DFT results

alpha-Al2O3 (R-3c), Mg on Al's site next to interstitial Cu, charge 0, atom: Cu with 6 O at 2.08 Å, 1 Mg at 2.15 Å and 1 Al at 2.19 Å, part of the defect by r2SCAN ΔSCF (remark: such values missed their lab check, which had only other elements) → Cu 2p binding energy minus that of copper substituting for aluminum in charge state -2 2.24 eV, initial-state contribution to the Cu 2p core-level shift relative to substitutional Cu on the Al site in charge state -2 1.98 eV, final-state contribution to the Cu 2p core-level shift relative to Cu on the Al site in charge state -2 0.26 eV